Formula	Symmetry	Case	Functional	Work of adhesion to SrTiO3(001) by r2SCAN+rVV10 [J/m²]
Pt5InTe2	I4/mmm, tetragonal	partner: SrTiO3(001)	r2SCAN+rVV10	0.48